| compound | system | method | remark | harmonic vibrational frequency (intensity-weighted average) [1/cm] |
|---|---|---|---|---|
| α-cristobalite SiO2(101) with a surface NH2 density of 4.9 nm⁻² | band of the symmetric N-H stretch of weakly hydrogen-bonded NH2 bonded to Si (2 modes per cell) at the reacting site after the step N-H* + HfCl4 → N-HfCl3* + HCl, cell area 1.6 nm² | HSE06-D3(BJ) | such values missed their lab check in r2SCAN+rVV10; one of several forms of this termination; the product may have lower forms | 3519 |